Calculated properties

compound, symmetry, system, functional, remark, result
HgSnAs2, I-42d, (100) surface, RPBE, relaxed again to a volume 9% larger than its try's, adsorption energy of CO by RPBE -0.03 eV; adsorption energy of COOH by RPBE -0.02 eV; adsorption energy of CO less that of COOH by RPBE -0.01 eV
sodium niobium nitride (NaNbN2), R-3m, -, r²SCAN, -, formation energy -0.99 eV/atom
cerium iron silicide (CeFe9Si4), I4/mcm, -, r²SCAN, -, density 6.77 g/cm³; energy above competing phases 19 meV/atom; cohesive energy 4.91 eV/atom; states at Fermi level 0.76 per eV per atom
o-hafnia, Pca2_1, Na at an interstitial site (Na_i), "the study of a defect (r2SCAN, against HSE06's band edges)", -, "defect's formation energy in mid-gap, under the growth that favours it 2.33 eV; interstitial's formation energy in mid-gap, from its element 2.27 eV"